Calculated properties

With rev-vdW-DF2, we obtain for the reaction Al(Me-amd)(CH3)2* → Al(CH3)2* + Me-amd* on Al/Ru-terminated RuAl(110) (Me-amd: N,N'-dimethylacetamidinate) (remark: this method puts whole depositions too far uphill) a reaction energy with each species adsorbed separately of -0.16 eV.

With r2SCAN meta-GGA, we obtain for Mg(Ta) in tantalum nitride (P-62m, #189) (lowest of the nonequivalent sites, elemental-reference or zero-vacancy-energy bounds for the rich limits, equilibrium with other compounds disregarded) (remark: not checked against measurements; may not be converged with the cell's size) a dissolution energy of Mg from bulk Mg (Ta-rich) of 0.47 eV and a dissolution energy of Mg from bulk Mg (N-rich) of -2.23 eV.